Calculated properties

[PBE0-D3(BJ)] the gas-phase reaction SiHMe(OEt)2 + H2O → SiHMe(OH)(OEt) + EtOH (remark: not checked against measurements): reaction enthalpy at 298 K = 4.5 kJ/mol, reaction entropy at 298 K and 1 bar = 24 J/(mol K)
[LDA] 6.25% Ce-substituted polar orthorhombic ZrO₂ (Pca21) with layer-by-layer dopant filling of adjacent cation planes normal to b, stress-free Zr₃₀Ce₂O₆₄ supercell, uniform polarization switching through the Pbcm phase, oxygen passing through the cation planes (remark: not checked against measurements): switching barrier = 133.8 meV per formula unit, energy of the reversed state relative to the start, with the dopants left in place = -0.2 meV per formula unit, spontaneous polarization (half the charge switched along c) = 67.9 μC/cm²
[scalar-relativistic ωB97M-V] an isolated pair of neutral P and Cl atoms, lowest electronic state found, classical scattering by the repulsive part of the potential, by centre-of-mass energy (remark: not checked against measurements): momentum-transfer cross section (at 100 eV) = 3.23 Å², momentum-transfer cross section (at 300 eV) = 1.77 Å², momentum-transfer cross section (at 1000 eV) = 0.772 Å², momentum-transfer cross section (at 3000 eV) = 0.326 Å²
[r2SCAN+rVV10] originally adsorbate-free NiSi(010) (space group setting Pnma, shortest cell edge b) after an uptake of 14.2 H atoms/nm², 1.13 nm² slab cell (remark: a rebuilt layer, which a real surface needn't reach; the starting surface has a lower form): mean Bader charge before the modification (surface Ni bonded to 2 H of the added atoms) = -0.41 e, mean Bader charge after the modification (surface Ni bonded to 2 H of the added atoms) = -0.30 e, mean length of the intact back bonds to Si before the modification (surface Ni bonded to 2 H of the added atoms) = 2.285 Å, mean length of the intact back bonds to Si after the modification (surface Ni bonded to 2 H of the added atoms) = 2.286 Å
[RPBE ΔSCF on r2SCAN+rVV10 geometries] gaseous triethoxyborane (B(OEt)3), O atom (bonded to B and C; one of 3 alike), isolated gas-phase molecule: core-level O 1s binding energy (from the vacuum level, calibrated to one measured line) = 537.82 eV, core-level O 1s binding-energy shift (relative to O bonded to 2 H in gaseous H2O) = -2.08 eV
[r2SCAN+rVV10] AlMe3 adsorbed on amorphous Ta2O5 with 4.7 OH per nm², molecularly adsorbed at 0.79 per nm² (remark: one small patch, and a learned potential made the glass; the surface is metastable, as it has a lower form): net Bader charge on the adsorbate = 0.08 e, vacuum level shift on adsorption = 0.98 eV
[transition-state theory on HSE06-D3(BJ)//r2SCAN+rVV10] a-SiO₂ slab with 4.1 surface OH per nm², reaction [C5H13O2Si]* + Ru(dmbd)(CO)3 → [C5H13O2Si]Ru(dmbd)(CO)2* + CO (Ru(dmbd)(CO)3 = tricarbonyl(2,3-dimethylbutadiene)ruthenium) at a full inhibitor layer of trimethoxy(propyl)silane (bound by Si(nPr)(OMe)3 + H* → SiC5H13O2* + CH4O; 2.8 per nm²), surface cell area 1.45 nm², p = 10 Pa (remark: not checked against measurements; one patch of a glass that a learned potential made; the slab has a lower form; with estimated vibrations): log10 of the net rate per site in s⁻¹, ignoring competing reactions (150 °C) = -22.5, log10 of the net rate per site in s⁻¹, ignoring competing reactions (250 °C) = -18.8, log10 of the net rate per site in s⁻¹, ignoring competing reactions (350 °C) = -16.4
[r²SCAN] amorphous mixed oxide of indium, gallium and zinc in the atomic proportions 2:1:2, O atom (bonded to 1 In and 3 Zn; 3.98 Å from the defect) at interstitial H (charge -1; as H on metal; nearest metals Zn at 1.6 Å, In at 2.1 Å, Zn at 2.5 Å, Ga at 2.5 Å and Zn at 3.2 Å) (remark: such values missed their lab check; a learned potential made the glass; usually not the lowest form at this charge; includes a lasting rearrangement of the glass): quadrupole coupling C_Q of ¹⁷O = 1.94 MHz, field-gradient asymmetry η = 0.38